{"compound": "trigonal Hf₂SnSSe₅", "space_group": "#156", "system": "(0001)-plane biaxial strain: -1%", "method": "HSE06+D3", "computed smallest direct gap [eV]": 1.758, "hole mass (harmonic mean over directions) [m_e]": 0.282, "energy relative to the unstrained cell [meV/atom]": 2.498, "mean in-plane stress, positive in tension [GPa]": -1.493}
{"compound": "tetragonal PtCoGeSi", "space_group": "#99", "system": "using the PtTiGeSi cell parameters", "method": "r2SCAN", "mean distance to the nearest neighbour [Å]": 2.490, "mean distance from the Co site to its 10 nearest neighbours [Å]": 2.748}
{"compound": "MgSnN2", "space_group": "Cm", "method": "PBEsol+D3", "mean electron mass [m_e]": 0.11}
{"compound": "tetragonal PbPd₆Bi", "space_group": "#123", "method": "rSCAN", "remark": "doubtful", "density of states within about 0.2 eV of the Fermi level [states/eV per atom]": 0.473}